DFT results

Q: What does r2SCAN+U give for the SrMo2O16P4(100) surface (P2_1/c) (O termination above a half layer of O, O, Mo and P, from the bulk band edges)?
A: The CBM depth below vacuum is 5.86 eV.

Q: What does DFT (r2SCAN) give for the (211) surface of Ca6Al7O16 (I-43d) (ending in O over O and Ca)?
A: The electron work function is 3.29 eV.
In the lab, Ca6Al7O16 (I-43d) shows a work function of 2.4 eV (electride C12A7:e-).